Simulation summary

PW91 gives L12 Pd₃Au (+2% biaxial strain in the (110) plane) (remark: doubtful) a ⟨v_F⟩ of 2.470 10⁵ m/s.
DFT-LDA predicts that CuW3 (space group Fm-3m) (remark: doubtful) has a ⟨v_F⟩ of 2.627 10⁵ m/s.
DFT (PBE) gives tetragonal MoTiN₂ (space group P4/mmm) a ⟨v_F⟩ of 5.448 10⁵ m/s.
DFT (PBE) gives tetragonal Ti₂MnIr (space group P4/mmm) a ⟨v_F⟩ of 3.864 10⁵ m/s.